Computed values

With r2SCAN molecular dynamics, we obtain for the Ge primary knock-on atom (PKA) in SiGe (F-43m, no. 216) (bonded to 4 Si, 144-atom cell at 0 K, kicked along [1 0.08 0.09], 55° from pointing at a bonded neighbour, on a line that passes 1.4 Å from the Si atom 4.4 Å ahead, one trajectory after a recoil of 20.6 eV) a recoil atom displacement after 5.9 fs of 0.43 Å, a recoil atom displacement after 9.05 fs of 0.66 Å, a recoil atom displacement after 12.31 fs of 0.88 Å, a recoil atom displacement after 17.45 fs of 1.21 Å, a recoil atom displacement after 26.65 fs of 1.77 Å and a recoil atom displacement after 40.46 fs of 2.55 Å. With r2SCAN molecular dynamics, we obtain for the N primary knock-on atom (PKA) in AlN (P63mc, no. 186) (wurtzite structure, bonded to 4 Al, 192-atom cell at 0 K, kicked along [0.19 0.81 -1 0.17], 14° from pointing at a bonded neighbour, on a line that passes 0.4 Å from the Al atom 1.8 Å ahead, one trajectory after a recoil of 61.6 eV) a recoil atom displacement after 26.04 fs of 2.79 Å, a recoil atom displacement after 38.42 fs of 3.22 Å, a recoil atom displacement after 58.45 fs of 3.71 Å, a recoil atom displacement after 88.06 fs of 3.73 Å, a recoil atom displacement after 130.55 fs of 3.33 Å and a recoil atom displacement after 195.73 fs of 4.16 Å.